Calculated properties

Interstitial Mo in ScAl7N8 (Cm) (an ordered alloy) was studied in DD-RSH-CAM (remark: a lower state may be missing; less sure for a partly filled d or f shell; a charge may not be stable; this method missed its lab check), where its transition level above valence band (0/-3) equals 5.80 eV and its transition level below conduction band (0/-3) equals 0.20 eV. Mo on Ba's site in rhombohedral BaTiO3 (R3m) was studied in DFT-HSE06 (remark: less sure for a partly filled d or f shell; a charge may not be stable; the host's gap is unsure), where its transition level above valence band (+3/+2) equals 2.49 eV and its transition level below conduction band (+3/+2) equals 1.67 eV. C on O's site next to interstitial Cu in alpha-quartz SiO2 (P3221) (net spin 1 μB at charge -2 and 0 μB at charge -3, in a metastable form at charge -3) was studied in DFT-r2SCAN (remark: one charge is never the lowest (negative U); an unsure charge correction; this method missed its lab check), where its transition level above valence band (-2/-3) equals 6.20 eV and its transition level below conduction band (-2/-3) equals 0.40 eV. Within DD-r2SCAN, Mg on Al's site next to Zr on Al's site in alpha-Al2O3 (R-3c) (in its lowest form at each charge) (remark: not checked against measurements) is found to have a transition level above valence band (+1/0) of 1.33 eV, a pressure coefficient of the transition level's height above the valence band (+1/0) of -8 meV/GPa and a pressure coefficient of the transition level's depth below the conduction band (+1/0) of 59 meV/GPa. Ca on B's site in BN (F-43m) was studied in DD-RSH-CAM (remark: not converged with the cell's size; this method missed its lab check), where its transition level above valence band (0/-1) equals 1.92 eV and its transition level below conduction band (0/-1) equals 4.62 eV. Within DFT-HSE06, F on the O site neighboring N on the O site in zircon-type ZrSiO4 (ground-state structure at each charge state q) (remark: its two charges lie on unlike sites or axes; not checked against measurements) is found to have a transition level above valence band (+1/0) of 2.09 eV, a pressure coefficient of the transition level's height above the valence band (+1/0) of -4 meV/GPa and a pressure coefficient of the transition level's depth below the conduction band (+1/0) of 32 meV/GPa. isolated Si adatom on an unsupported 1T-PtSe2 monolayer was studied in DFT-HSE06 (remark: the same atoms are lower as another defect; such values missed their lab check), where its transition level above valence band (+2/+1) equals -0.35 eV, its transition level below conduction band (+2/+1) equals 2.33 eV, its transition level relative to the vacuum level (+2/+1) equals -6.48 eV, its transition level above valence band (+1/0) equals -0.06 eV, its transition level below conduction band (+1/0) equals 2.04 eV and its transition level relative to the vacuum level (+1/0) equals -6.20 eV. Ag on the Hf site in HfZrO4 (hafnium zirconate) (Cmmm) was studied in DD-RSH-CAM (remark: less sure for a partly filled d or f shell), where its transition level above valence band (+1/-1) equals 1.25 eV, its transition level below conduction band (+1/-1) equals 5.27 eV, its transition level above valence band (-1/-2) equals 2.16 eV, its transition level below conduction band (-1/-2) equals 4.36 eV, its transition level above valence band (-2/-3) equals 3.10 eV and its transition level below conduction band (-2/-3) equals 3.42 eV. P on the Si site neighboring Si on the Hf site in zircon-type hafnium orthosilicate (ground-state structure at each charge state q) was studied in DD-r2SCAN (remark: its two charges lie on unlike sites or axes; not checked against measurements), where its transition level above valence band (0/-1) equals 6.29 eV, its pressure coefficient of the transition level's height above the valence band (0/-1) equals 53 meV/GPa and its pressure coefficient of the transition level's depth below the conduction band (0/-1) equals -29 meV/GPa. In on the Hf site neighboring S on the O site in monoclinic hafnium dioxide (P2_1/c) (ground-state structure at each charge state q) was studied in DD-r2SCAN (remark: not checked against measurements), where its transition level above valence band (+1/-1) equals 2.57 eV, its pressure coefficient of the transition level's height above the valence band (+1/-1) equals -1 meV/GPa and its pressure coefficient of the transition level's depth below the conduction band (+1/-1) equals 9 meV/GPa. an additional zinc atom in the amorphous Zr2Al2O7 matrix (averaged over the lowest-energy site in each cell) was studied in r2SCAN+rVV10 on r2SCAN geometries (remark: not checked against measurements; a learned potential made the glass; charge or spin leaves the guest in some cells), where its transition level above valence band (+2/0) equals 3.21 eV. Pb on the Li site in ferroelectric lithium metatantalate was studied in r2SCAN with HSE06 band edges (remark: spin-orbit coupling matters here, and is left out; the host's gap is unsure), where its transition level above valence band (+3/+1) equals 2.49 eV and its transition level below conduction band (+3/+1) equals 2.95 eV.